PtTa<sub>5</sub> (space group C2/m) was studied in PET-OMAD-S (machine-learned potential), where its E<sub>f</sub> equals -0.2 eV/atom. GaTa<sub>2</sub>C (space group R-3m) was studied in vdW-DF3-opt1, where its mean atomic volume equals 14 A^3/atom. ZnN<sub>6</sub> (space group C2) ((001) in-plane biaxial strain of -1%) was studied in AM05, where its computed band gap E<sub>g</sub> equals 3.7 eV. GaRhRuMn (space group R3m) was studied in HSE06, where its computed band gap E<sub>g</sub> equals 0.0 eV. Within PBE0@PBE, LiRbSe (space group P4/nmm) (-2.4% uniaxial deformation along [100]) is found to have a computed smallest direct gap of 4.140 eV. Pt<sub>3</sub>Ta (space group Fm-3m) was studied in MS-PBEl, where its density of states within about 0.2 eV of the Fermi energy equals 0.754 states/eV per atom and its mean Fermi velocity ⟨v<sub>F</sub>⟩ equals 4.617 10⁵ m/s. Y<sub>2</sub>SSe<sub>2</sub> (space group R3m) was studied in HSE06+D3(BJ), where its E<sub>f</sub> equals -2.2 eV/atom. Within r2SCAN0, HgLiFrS<sub>2</sub> (space group I-4m2) (using the FrLiHgSe<sub>2</sub> cell parameters) is found to have a computed band gap E<sub>g</sub> of 2.7 eV. ordered BaAl<sub>0.5</sub>Ga<sub>0.5</sub>SnH (space group P3m1) was studied in LDA (remark: doubtful: it includes the strain energy of another functional's geometry), where its E<sub>f</sub> equals -0.6 eV/atom. Within WC, MoSi2-type AlAu<sub>2</sub> is found to have a density of states within about 0.2 eV of the Fermi energy of 0.232 states/eV per atom, a mean Fermi velocity ⟨v<sub>F</sub>⟩ of 11.75 10⁵ m/s, an arithmetic mean of the Voigt and Reuss shear moduli of 36.51 GPa, an isotropic Young's modulus in the Voigt–Reuss–Hill (VRH) scheme of 101.8 GPa and a ν<sub>H</sub> of 0.394. Within HSE06, ZnNi<sub>4</sub>U (space group F-43m) ((001) in-plane biaxial strain of +0.8%) is found to have a computed band gap E<sub>g</sub> of 0.0 eV. Sc<sub>4</sub>Sb<sub>2</sub>PSe (space group P4/mmm) was studied in HSE06, where its mean atomic volume equals 22 A^3/atom.